Calculated properties

LaZn3AlTi3O12 [R-3] was studied in hybrid DFT (HSE06), where its energy of formation equals -2.7 eV/atom.
HfTi2Mo3Si12 [C222] was studied in DFT (r2SCAN), where its energy of formation equals -0.5 eV/atom.
MgRu2Ir3 [P4mm] was studied in DFT (r2SCAN), where its energy of formation equals -0.1 eV/atom.
Mg2CuAl3 [P63/mmc] was studied in DFT-PBEsol, where its energy of formation equals -0.1 eV/atom.
Within DFT (r2SCAN), YAcO3 [Pnma] is found to have an energy of formation of -3.7 eV/atom.
Within DFT (r2SCAN), Re6CN [P-6m2] is found to have an energy of formation of -0.1 eV/atom.
Within DFT-PBEsol, CaPtGe [P213] is found to have an energy of formation of -0.8 eV/atom.
Within DFT (r2SCAN), Re6RuOs [P-3m1] is found to have an energy of formation of -0.1 eV/atom.
Within DFT (r2SCAN), FeBe2Si [F-43m] is found to have an energy of formation of 0.0 eV/atom.
Within DFT (r2SCAN), Ag3Ru4Te8SeCl [Pmn21] is found to have an energy of formation of -0.3 eV/atom.
Within optB88-vdW, Bi2S3 [P-3m1] is found to have an energy of formation of -0.4 eV/atom. Experiment gives Bi2S3 (Pnma) a formation enthalpy of -143 kJ/mol (298 K).
Zr3Ta2Ge3 [P63/mcm] was studied in DFT (r2SCAN), where its energy of formation equals -0.7 eV/atom.
BPH4 [P31] was studied in r²SCAN+rVV10, where its energy of formation equals -0.2 eV/atom.
Within DFT-PBEsol, CuNb3O8 [P1] is found to have an energy of formation of -2.4 eV/atom.
Sc6HfTa2C6N3 [P-3m1] was studied in DFT (r2SCAN), where its energy of formation equals -1.2 eV/atom.
Within DFT (r2SCAN), BeAlCrSe4 [Imma] is found to have an energy of formation of -0.9 eV/atom.